Simulation summary

Pt(001) on HfSiO4(100) (zircon structure) by r²SCAN+rVV10 with HSE06 band edges → n-type Schottky barrier 3.59 eV
Sb(0001) deposited on HgF2(111), coincidence cell 3 by r²SCAN+rVV10 with HSE06 band edges (remark: this method failed a lab check: a barrier's change between two metals on one substrate) → n-type Schottky barrier -0.266 eV, p-type Schottky barrier 2.75 eV
Ti2AlC(0001) deposited on cubic C(111) by r²SCAN+rVV10 with HSE06 band edges (remark: this method failed a lab check: a barrier's change between two metals on one substrate) → n-type Schottky barrier 4.43 eV, p-type Schottky barrier 0.872 eV
tetragonal YSi2(001) deposited on CaO(100) by r²SCAN+rVV10 with HSE06 band edges (remark: this method failed a lab check: a barrier's change between two metals on one substrate) → n-type Schottky barrier 1.18 eV, p-type Schottky barrier 4.13 eV
Rh(111) on TiO2-ended SrTiO3(001) (cubic perovskite structure) by r²SCAN+rVV10 with HSE06 band edges → n-type Schottky barrier 0.591 eV
Si0.8Al0.2O1.9 deposited on 4H-SiC by r²SCAN with hybrid band edges (remark: a learned potential made the glass; this method failed a lab check: barrier for electrons) → ΔEc (Si0.8Al0.2O1.9 relative to 4H-SiC) 2.55 eV
Pt(110) deposited on WO3(001), coincidence cell 2 by r²SCAN+rVV10 with HSE06 band edges (remark: this method failed a lab check: a barrier's change between two metals on one substrate) → n-type Schottky barrier -0.398 eV, p-type Schottky barrier 2.06 eV
Im-3m Fe(100) on Cmcm Sr3Sn2O7(100) by r²SCAN+rVV10 with HSE06 band edges (remark: this method failed a lab check: a barrier's change between two metals on one substrate) → n-type Schottky barrier 0.0573 eV, p-type Schottky barrier 4.07 eV
P4/mmm MnPd(001) on Pnma CaZrO3(010) by r²SCAN+rVV10 with HSE06 band edges (remark: this method failed a lab check: a barrier's change between two metals on one substrate) → n-type Schottky barrier 1.24 eV, p-type Schottky barrier 4.39 eV
1L antimonene on a Pt(110) electrode by r²SCAN+rVV10 with HSE06 band edges (remark: the sheet didn't stay whole; this method failed a lab check: a barrier's change between two contacts, against spectra) → n-type Schottky barrier 0.823 eV, p-type Schottky barrier 0.646 eV
Sc/SiGe(110) by r²SCAN with HSE06 band edges → n-type Schottky barrier 0.458 eV, p-type Schottky barrier 0.576 eV
1L MoTe2 on a VTe2 electrode by r²SCAN+rVV10 with HSE06 band edges (remark: this method failed a lab check: a barrier's change between two contacts, against spectra) → n-type Schottky barrier 0.981 eV, p-type Schottky barrier 0.395 eV
MoB2(01-12) deposited on SnO2(110) by r²SCAN+rVV10 with HSE06 band edges (remark: this method failed a lab check: a barrier's change between two metals on one substrate) → n-type Schottky barrier -0.447 eV, p-type Schottky barrier 3.30 eV
Ti5Se4(100) deposited on SiGe(110) by r²SCAN+rVV10 with HSE06 band edges (remark: this method failed a lab check: a barrier's change between two metals on one substrate) → n-type Schottky barrier 0.741 eV, p-type Schottky barrier 0.267 eV
Co2FeAl(100) deposited on ZnAl2O4(100), coincidence cell 2 by r²SCAN+rVV10 with HSE06 band edges (remark: this method failed a lab check: a barrier's change between two metals on one substrate) → n-type Schottky barrier 3.30 eV, p-type Schottky barrier 2.74 eV
1L MoTe2 on a NiTe2 electrode by r²SCAN+rVV10 with HSE06 band edges (remark: this method failed a lab check: a barrier's change between two contacts, against spectra) → n-type Schottky barrier 0.725 eV, p-type Schottky barrier 0.650 eV
1L MoTe2 on a CuZn(110) electrode by r²SCAN+rVV10 with HSE06 band edges (remark: this method failed a lab check: a barrier's change between two contacts, against spectra) → n-type Schottky barrier 0.512 eV, p-type Schottky barrier 0.864 eV
Ac(111) deposited on B6O(0001) by r²SCAN+rVV10 with HSE06 band edges (remark: this method failed a lab check: a barrier's change between two metals on one substrate) → n-type Schottky barrier 0.299 eV, p-type Schottky barrier 2.50 eV
Ti(0001) deposited on CaAl4O7(11-1) by r²SCAN+rVV10 with HSE06 band edges (remark: this method failed a lab check: a barrier's change between two metals on one substrate) → n-type Schottky barrier 1.33 eV, p-type Schottky barrier 4.55 eV
interface between Ni(001) and Y2SiO5(001) (X2 oxyorthosilicate type) by r²SCAN+rVV10 with HSE06 band edges → n-type Schottky barrier 3.39 eV
Ag(111) deposited on Na3Sb(0001) by r²SCAN+rVV10 with HSE06 band edges (remark: this method failed a lab check: a barrier's change between two metals on one substrate) → n-type Schottky barrier 0.121 eV, p-type Schottky barrier 0.766 eV
ZrAl3(001) deposited on BeSe(110) by r²SCAN+rVV10 with HSE06 band edges (remark: this method failed a lab check: a barrier's change between two metals on one substrate) → n-type Schottky barrier 1.32 eV, p-type Schottky barrier 2.02 eV
Rh(111) deposited on BeO(0001)A by r²SCAN+rVV10 with HSE06 band edges (remark: this method failed a lab check: a barrier's change between two metals on one substrate) → n-type Schottky barrier 5.56 eV, p-type Schottky barrier 4.03 eV
1L GeSe on a TaS2 electrode by r²SCAN+rVV10 with HSE06 band edges (remark: this method failed a lab check: a barrier's change between two contacts, against spectra) → n-type Schottky barrier 1.85 eV, p-type Schottky barrier 0.0233 eV
Fm-3m YB12(100) on Fm-3m SrO(100) by r²SCAN+rVV10 with HSE06 band edges (remark: this method failed a lab check: a barrier's change between two metals on one substrate) → n-type Schottky barrier 0.677 eV, p-type Schottky barrier 4.10 eV
Pt(110) deposited on AgAlO2(10-10) by r²SCAN+rVV10 with HSE06 band edges (remark: this method failed a lab check: a barrier's change between two metals on one substrate) → n-type Schottky barrier 1.27 eV, p-type Schottky barrier 1.61 eV
Fm-3m Pt(111) on Fd-3m Y2Ti2O7(110) by r²SCAN+rVV10 with HSE06 band edges (remark: this method failed a lab check: a barrier's change between two metals on one substrate) → n-type Schottky barrier 1.77 eV, p-type Schottky barrier 2.73 eV
Mo(110) deposited on rhombohedral Al2O3(01-12), coincidence cell 2 by r²SCAN+rVV10 with HSE06 band edges (remark: this method failed a lab check: a barrier's change between two metals on one substrate) → n-type Schottky barrier 3.54 eV, p-type Schottky barrier 4.66 eV
Im-3m W(110) on I41/amd YPO4(100), fit 2 by r²SCAN+rVV10 with HSE06 band edges (remark: this method failed a lab check: a barrier's change between two metals on one substrate) → n-type Schottky barrier 3.21 eV, p-type Schottky barrier 4.66 eV
Cr3C(011) deposited on rhombohedral LaAlO3(11-20) by r²SCAN+rVV10 with HSE06 band edges (remark: this method failed a lab check: a barrier's change between two metals on one substrate) → n-type Schottky barrier 0.723 eV, p-type Schottky barrier 4.52 eV
Fm-3m Au(100) on P-3m1 BaMg2Sb2(10-11), fit 3 by r²SCAN+rVV10 with HSE06 band edges (remark: this method failed a lab check: a barrier's change between two metals on one substrate) → n-type Schottky barrier 0.553 eV, p-type Schottky barrier 0.613 eV
HfSiS(001) deposited on BaSe(100) by r²SCAN+rVV10 with HSE06 band edges (remark: this method failed a lab check: a barrier's change between two metals on one substrate) → n-type Schottky barrier 2.17 eV, p-type Schottky barrier 0.499 eV